First-principles data

r²SCAN run on Cs2FBr (R-3m) finished: ΔHf = -2.45 eV atom⁻¹
PET-MAD-S 1.6 (machine-learned potential) run on Al4AsSbBi2 (P2/m) finished: ΔHf = 0.07 eV atom⁻¹